First-principles data

crystal	symmetry	case	method	remark	result
ordered CdS₀.₆Se₀.₄	#8	-	r2SCAN	-	directionally averaged hole effective mass (harmonic mean) 0.320 m0
BaBi₂S₄	#63	-	LDA	-	calculated band gap E_g 0.81 eV
ordered K₀.₅Na₀.₅TaO₃	#38	-1.5% biaxial strain in the (100) plane	PBEsol	-	V/N 12.2 Å³/atom
Ni5Pd2Zn	I4/mmm	-	r2SCAN	-	D(E) averaged from about 0.2 eV below to about 0.2 eV above E_F 0.968 states/eV per atom; spin polarization P close to the Fermi level -68.94 %; largest local spin magnetic moment μ_spin 0.617 μ_B
ordered Mg₀.₅Cd₀.₅InCl₃	#146	-	PET-OMAD-S (machine-learned potential)	-	elastic constant C11 44.17 GPa; elastic constant C12 42.10 GPa; elastic constant C13 21.64 GPa; elastic constant C33 32.56 GPa; elastic constant C44 3.59 GPa
TiSHCl	#160	+1.6% biaxial strain in the (0001) plane	rVV10	-	calculated direct gap E_g,dir 1.241 eV
TaZn₇	#225	-1.5% uniaxial strain along [111]	HSEsol	-	D(E) averaged from about 0.2 eV below to about 0.2 eV above E_F 0.178 states/eV per atom
Hf₅Al₄	#193	-	PBEsol	-	ΔH_f -0.33 eV per atom
CdTeMoO₆	#113	+1% uniaxial strain along [110]	rVV10	-	E_strained − E_unstrained 0.480 meV per atom; axial stress under uniaxial loading (tensile positive) 1.060 GPa
Ti₂WRuN₄	#187	-	r2SCAN-L	-	D(E) averaged from about 0.2 eV below to about 0.2 eV above E_F 0.569 states/eV per atom
PbHgSe₂	#156	-	PBE0	-	calculated direct gap E_g,dir 1.720 eV
CrPt5	Pm	on the lattice of CrAu5	HSEsol	-	net magnetic moment μ 0.21 μB/atom
Mg₂Ge₅ZnO₈	#99	at 0.5 GPa	B3LYP	-	calculated band gap E_g 1.76 eV
CaAlF₆	#225	-	LDA	-	ΔH_f -3.47 eV per atom
BeHgZn2Te4	R3m	-	r2SCAN	-	directionally averaged hole effective mass (harmonic mean) 0.247 m0
SrLaInO₄	#107	-	PBEsol	-	lowest zone-center optical phonon frequency (negative if imaginary) -99.24 cm⁻¹; orientationally averaged electronic relative permittivity ε_r,∞ 4.567; directionally averaged long-wavelength refractive index 2.137; extraordinary minus ordinary refractive index 0.076
YNbN₂	#156	P3m1 order with 12% unlike pairs	r2SCAN	-	calculated band gap E_g 0.00 eV
Ba₂PH	#129	on the lattice of Ba2AsH	LDA	-	calculated band gap E_g 0.66 eV
C₁₆H₈Te₃	#19	-	r2SCAN+rVV10	doubtful	average electron effective mass 4.13 m0
Ba2Mg6In	P-3m1	-	HISS	-	D(E) averaged from about 0.2 eV below to about 0.2 eV above E_F 0.474 states/eV per atom
LaNiAs₂	#129	+2% biaxial strain in the (001) plane	r2SCAN	-	D(E) averaged from about 0.2 eV below to about 0.2 eV above E_F 0.650 states/eV per atom; E_strained − E_unstrained 1.906 meV per atom; direction-averaged in-plane stress σ_ip (positive for tension) 0.883 GPa
ordered InP₀.₅As₀.₅	#166	-	r2SCAN+D3(BJ)	-	average electron effective mass 0.05 m0
SrMg2Cu2	I4/mmm	-	PET-OMat-S (machine-learned potential)	-	ΔH_f -0.10 eV per atom
Ti₅RuFe₄	#123	+0.8% uniaxial strain along [110]	r2SCAN	-	lattice constant a 2.977 Å; c lattice constant 14.81 Å; crystallographic density D_x 7.136 g/cc; mean distance to the closest neighbouring atom 2.558 Å; minimum first-shell distance around Ru 2.609 Å; largest Ru–ligand distance in the first coordination shell 2.629 Å